DFT results

HSE06 hybrid DFT predicts that a Zr$_\text{Hf}$-Ca$_\text{Hf}$ pair in m-HfO$_2$ (charge -1, spin 1/2, about C1 symmetry, nucleus: Hf with 7 O at 2.04 to 2.24 Å, 3.2 Å from the atom with the most spin) (remark: this charge is never the stable one; the isotropic part lacks core polarization) has a hafnium-177 hyperfine interaction tensor eigenvalue closest to zero of -5.42 MHz, a hafnium-177 hyperfine interaction tensor eigenvalue with the middle absolute value of -5.45 MHz and a principal component of A(¹⁷⁷Hf) with the largest absolute value of -6.10 MHz.